Calculated properties

formula  symmetry  system  theory  remark  result
Be  P63/mmc  in shear on (0001) along [1-100], other stresses relaxed  DFT-r2SCAN  -  strain normal to the shear plane at 14.9% shear strain 1.6 %; strain normal to the shear plane at 15.8% shear strain 1.7 %; strain normal to the shear plane at 17.5% shear strain 1.9 %
(100) surface of β-ZrF4  -  reaction Zr* + F* + iPrOH(g) → Zr(OiPr)* + HF(g) at a top Zr atom (originally bonded to 6 F), lateral cell area of 1.54 nm²  HSE06-D3(BJ)//r2SCAN+rVV10  not checked against measurements  reaction energy ΔE for taking up the ligand -0.26 eV
4H-SiC  -  complex formed by the O interstitial and Sc substituting for Si, 4H polytype, charge 0, Cs symmetry, local vibrational mode: the highest of 2, mainly a stretch of C-O  DFT-r2SCAN  -  harmonic frequency ω 1244 cm-1; ¹⁸O-labelled mode wavenumber in the harmonic approximation (label replacing the ¹⁶O of the defect) 1212 cm-1; wavenumber ν̃ in the harmonic approximation (C-13 rather than C-12 at a site 1.36 Å away from the defect's O) 1220 cm-1
heavily doped CdTe (F-43m) with 3.12% substitution of Te by P ([P] = 4.5×10²⁰ cm⁻³)  -  periodically repeated neutral impurity, at the pure host's r2SCAN+rVV10 lattice constants, SOC not included  HSE06 on r2SCAN geometries  not checked against measurements  VBM position above E_F in the charged, jellium-compensated undoped cell with the same hole count 0.133 eV
interstitial Na atom in the vicinity of the a-Al2O3/a-InGaZnO4 interface  -  1.6 Å into the amorphous InGaZnO4 from interface 1, bonded to 4 O at charge +1  DFT-HSE06  one site in one model  M_tot (spin) for charge state +1 0.00 μB; nearest-neighbour distance of the Na atom (Na–O), q = +1 2.208 angstrom; intrinsic atomic orbital (IAO) partial charge of Na in charge state +1 0.83 e
In replacing Hf near the interface of an amorphous HfO2 layer on amorphous InGaZnO4  -  1.5 Å into amorphous HfO2 from interface 1, site bonded to 6 O, E_F at the VBM of amorphous InGaZnO4, vs tetragonal In and hcp Hf  DFT-r2SCAN  one site in one model; not checked against measurements  E_form(q = 0) 7.51 eV; E_form(q = -1) 8.00 eV
a-In–Ga–Zn–O with cation ratio In:Ga:Zn = 3:1:1  -  Zn atom (with a share of the trapped electrons; neighbours O at 1.94, 2.10 and 2.41 Å; nearest metal Ga at 2.43 Å; 2.78 Å from the defect) at interstitial H (charge -1; as a hydroxyl; nearest metals In at 2.6 Å, Zn at 2.8 Å, In at 2.8 Å, In at 2.9 Å and In at 3.0 Å)  HSE06 on r2SCAN geometries  such values missed their lab check; a learned potential made the glass; it may ionize in a larger cell; metals trap two of the electrons, and in HSE06 such forms are almost never as stable as charge +1; includes a lasting rearrangement of the glass  ⁶⁷Zn NQCC (C_Q) -31.7 MHz; η_Q 0.72
amorphous indium zinc oxide with an atomic In:Zn ratio of 2:1  -  In atom (bonded to 5 O; 3.73 Å from the defect) at interstitial H (charge +1; as a hydroxyl; nearest metals Zn at 2.4 Å, Zn at 2.5 Å, In at 2.6 Å, Zn at 2.6 Å and Zn at 3.0 Å)  HSE06 on r2SCAN geometries  such values missed their lab check, which had only other elements; a learned potential made the glass  ¹¹⁵In NMR quadrupolar coupling parameter C_Q 309 MHz
gaseous Ga(iPr)2  -  name: diisopropylgallium  G0W0@ωB97X-D3(BJ)//ωB97X-D3(BJ)  not checked against measurements  BE of occupied level 7 (levels counted from the highest, degeneracies grouped) 12.2 eV; BE of occupied level 8 (levels counted from the highest, degeneracies grouped) 13.6 eV; BE of occupied level 9 (levels counted from the highest, degeneracies grouped) 14.0 eV; BE of occupied level 10 (levels counted from the highest, degeneracies grouped) 14.7 eV; BE of occupied level 11 (levels counted from the highest, degeneracies grouped) 15.3 eV; BE of occupied level 12 (levels counted from the highest, degeneracies grouped) 18.7 eV
gaseous PH2(NEt2)  -  name: (diethylamino)phosphine  binary-encounter-Bethe (BEB) theory on G0W0 levels//ωB97X-D3(BJ)  not checked against measurements  σ_ion (total, electron impact, 10 eV) 0.264 Å²; σ_ion (total, electron impact, 12 eV) 0.966 Å²; σ_ion (total, electron impact, 15 eV) 2.87 Å²; σ_ion (total, electron impact, 20 eV) 7.10 Å²; σ_ion (total, electron impact, 30 eV) 13.2 Å²; σ_ion (total, electron impact, 50 eV) 17.9 Å²
bare W(110) surface  -  band of the bend of CH bonded to two C and Ru (the 6th highest in wavenumber of 6 such; 3 modes per cell) at the reacting site after the step RuCp2 → Ru(C5H5)* + C5H5*, lateral cell size 1.1 nm²  r2SCAN+rVV10  such values missed their lab check in r2SCAN+rVV10; the product may have lower forms  ν̃_harm of the band's lowest-wavenumber component 782 cm-1; highest harmonic normal-mode frequency within the band 804 cm-1
GaAl7N8  Cm  K on Ga's site, an ordered alloy  DFT-r2SCAN  -  number of unpaired spins in charge state -1 1; number of unpaired spins in charge state -2 0.0
unsupported (110) slab of rutile SnO2 (space group P42/mnm) containing 6 cation layers  -  2 In_Sn and 1 V_O in a bare 2×1 cell of 43 Å², dopants in the first subsurface cation layer  r2SCAN+rVV10  not checked against measurements  average ECN of In 4.95; mean In bond distance 2.082 angstrom; mean net atomic charge of In from Bader analysis 1.94 e; minimum In–In separation 3.54 angstrom; smallest separation between indium and a vacant oxygen site 2.14 angstrom; average change in bond vectors far from the dopants 0.01 angstrom
thermal Mo ALD on Mo(110) using MoH2(EtCp)2 followed by HCOOH  -  doses: 10 Pa for 2 s then 100 Pa for 10 s, with 5 s purges  a mean-field microkinetic model on RPBE//rev-vdW-DF2 (worse than guessing on published processes)  this model missed its lab check; the precursor already loosens a ligand as it lands; the model has no sink for the precursor's carbon, so any that stays limits growth; saturation is unsure, as dense layers rebuild the surface; no growth of Mo, with solid Mo2C favoured; that may be false, as this functional puts deposition too far uphill; the precursor alone deposits more if its residues can form a compound; the cycles swing, perhaps falsely, and their mean is taken  net per-cycle Mo growth at 300 °C 0.12 atoms/nm²
zinc-blende GaAs  F-43m  Ga on As's site next to Te on As's site, in its lowest form at each charge  DFT-r2SCAN  the spin is unsure  minimum principal component of the elastic dipole tensor, charge state +1, Fermi level at the valence band maximum (positive for expansion) 1.2 eV; middle principal elastic dipole moment at charge +1, Fermi level at VBM (sign convention: positive expands the crystal) 11.6 eV; highest principal component of the elastic dipole tensor, P_max (charge state +1, Fermi level at the valence band maximum, positive for expansion of the host) 12.8 eV
gas-phase ligand exchange between MoO2Cl2 and SiF4 to form MoO2ClF and SiClF3  -  -  transition-state theory with Eckart tunneling on CCSD(T)//ωB97X-D3(BJ)  not checked against measurements; its basis overbinds saddles with such heavy atoms, so the barrier is probably too low  log10(k_∞/cm³ molecule⁻¹ s⁻¹) at 100 °C -30.4; log10(k_∞/cm³ molecule⁻¹ s⁻¹) at 200 °C -27.0; log10(k_∞/cm³ molecule⁻¹ s⁻¹) at 300 °C -24.9; log10(k_∞/cm³ molecule⁻¹ s⁻¹) at 400 °C -23.3
amorphous Si3N4 with NH2 and NH surface densities of 4.3 and 4.3 nm⁻²  -  etch step (*N)3SiF + HCl(g) → (*N)2SiClF + *NH (HCl breaking the Si-N back bond), Si site with initial bond lengths Si-F 1.60 Å and Si-N 1.73, 1.76, 1.78 Å, breaking the 1.73 Å bond, 1.16 nm² cell  HSE06-D3(BJ)//r2SCAN+rVV10  r2SCAN+rVV10 missed its lab check on barriers; a higher saddle may lie on the way; a lower path may exist; a proton is already shared or passed in the adsorbed state; its edge-sharing tetrahedra may be unusually reactive; one patch of a glass that a learned potential made; one site of one small amorphous model; the surface is metastable, as it has a lower form  E_act (adsorbed reactants → TS) 1.69 eV
a-In–Ga–Zn–O with cation ratio In:Ga:Zn = 2:1:3  -  Zn atom (bonded to 3 O; 3.43 Å from the defect) at an O vacancy holding one H (charge +1; as H on metal; the missing O was bonded to 1 Ga and 2 Zn; nearest metals Ga at 1.8 Å, Zn at 1.9 Å, Zn at 2.1 Å, Zn at 2.9 Å and Ga at 3.3 Å)  HSE06 on r2SCAN geometries  such values missed their lab check; a learned potential made the glass  ⁶⁷Zn NQCC (C_Q) 51.7 MHz
N2H4* on CH2CHCH2-precovered Ru(0001), 2.9 CH2CHCH2 nm⁻²  -  simulation cell of 1.02 nm² in the surface plane  r2SCAN+rVV10//rev-vdW-DF2  the same calculation in rev-vdW-DF2 missed its lab check on clean surfaces  adsorption energy, with more negative values meaning stronger binding -1.29 eV; adsorption energy penalty vs. the clean surface (positive = weaker binding) 0.62 eV
zinc-blende BN  -  B self-interstitial, net spin moment: 0 μB for charge +1, 1 μB for charge 0, metastable defect configuration for charge 0  DFT-r2SCAN  such energies were too low in their lab check  vertical emission energy for radiative capture of an electron by the defect in charge state +1 0.67 eV; vertical photoionisation energy for electron release from charge state 0 2.02 eV; vertical emission energy for recombination of a valence band hole with the defect in charge state 0 2.97 eV; vertical absorption energy for exciting a valence band electron to the defect at charge +1 4.33 eV
diamond (C)  -  complex formed by a substitutional S impurity and a substitutional Al impurity, ground-state structure at each charge state q  DFT-HSE06  -  ε(0/-1) − E_VBM at ΔV/V = -1.5% (hydrostatic) 4.542 eV; ε(0/-1) − E_VBM at ΔV/V = +1.5% (hydrostatic) 4.468 eV; charge transition level ε(0/-1) relative to the VBM at -2% biaxial strain in the (001) plane, most favorable defect orientation 4.326 eV; charge transition level ε(0/-1) relative to the VBM at +2% biaxial strain in the (001) plane, most favorable defect orientation 3.929 eV; (0/-1) charge transition level above the VBM at -1% strain under uniaxial stress along [110], most favorable defect orientation 4.412 eV; (0/-1) charge transition level above the VBM at +1% strain under uniaxial stress along [110], most favorable defect orientation 4.243 eV
a-In–Ga–Zn–O with cation ratio In:Ga:Zn = 1:3:6  -  Zn atom (bonded to 4 O and 1 H; to 4 O without the defect; 1.76 Å from the defect) at interstitial H (charge -1; as H on metal; nearest metals Zn at 1.7 Å, Zn at 1.8 Å, Zn at 1.9 Å, Zn at 2.4 Å and Ga at 3.1 Å)  LAK on r2SCAN geometries  such values missed their lab check; a learned potential made the glass; usually not the lowest form at this charge; includes a lasting rearrangement of the glass  ⁶⁷Zn NQCC (C_Q) -9.5 MHz
C diffusion along the Σ11 (113)[1-10] symmetric tilt grain boundary in fcc Ir  -  -  DFT-r2SCAN  this method missed its lab check  solute segregation energy from the preferred site in bulk iridium (negative for binding) -0.56 eV
the reaction CH3CH2I* → CH3CHI* + H* on Rh(111) precovered with 9.9 F per nm²  -  1.01 nm² cell  rev-vdW-DF2  -  stretched C-H bond length in the TS geometry (bond breaking) 1.55 angstrom; abs(ν_imag) at the TS, rigid slab 773 cm-1; Bader charge on the adsorbate in the transition state (net) 0.65 e; change in forward activation energy on including zero-point energy -0.18 eV